DFT results

## Rb2NaMnH6 in P-3m1, (11-20) surface, 11.9 Å film
revTPSS results
net magnetic moment: 0.20 μB/atom